Formula & Symmetry & System & Theory & Remark & Result & experimental value \\
\hline
CuSiO$_{3}$ & Pmma & Fe-on-Cu substitution (Fe$_{\mathrm{Cu}}$), 1-in-8 replacement & rVV10 & not the ground state; doubtful: the cell isn't fully relaxed & net spin moment of the cell 11 μB; largest spin moment on one atom 3.613 μB & - \\
Ti$_{3}$S$_{5}$Te & P3m1 & neutral vacant Ti site (Va$_{\mathrm{Ti}}$) (site 3 of 3), vs. pure elements, 36 atoms/cell & HSE06+D3(BJ) & doubtful: it includes the strain energy of another functional's geometry & formation energy 4.7 eV & - \\
Ti$_{2}$C & Pnma & (100) slab, 5.0 Å thin film & PBEsol & - & density of states within about 0.2 eV of the Fermi level 0.904 states/eV per atom & - \\
CaZnPtGe2 & I-4m2 & (100) surface, 8.3 Å film & r²SCAN+SOC & - & surface energy 1.0 J/m2 & - \\
Mn$_{5}$Ni & P-62m & - & PBEsol & - & elastic constant C33 567.2 GPa; elastic constant C44 134.0 GPa; Poisson's ratio (Hill average) 0.310; longitudinal speed of sound in a polycrystal 7.304 km/s; transverse speed of sound in a polycrystal 3.834 km/s; elastic Debye temperature 587.4 K & - \\
CrSi & P4/nmm & (110) slab, 10.6 Å thin film & HSE06 & - & theoretical band gap 0.0 eV & bulk CrSi (P213): band gap = 0 eV (metallic, no gap) \\
MgCd$_{4}$S$_{3}$Se$_{2}$ & P1 & neutral vacant Se site (Va$_{\mathrm{Se}}$) (site 2 of 2), vs. pure elements, 30 atoms/cell & PBEsol & - & formation energy 2.6 eV & - \\
Sr$_{3}$Pt$_{4}$Ge$_{2}$ & C2/m & - & mBEEF & - & density of states within about 0.4 eV of the Fermi level 0.408 states/eV per atom & - \\